Simulation summary

Compound; Symmetry; System; Functional; Total spin moment per cell [μ_B]; Maximum atom-resolved spin moment [μ_B]
gamma-Ba4Ta2O9; P63/m; Sc_{Ta} center, site fraction 1/4; r2SCAN+rVV10; 2; 0.411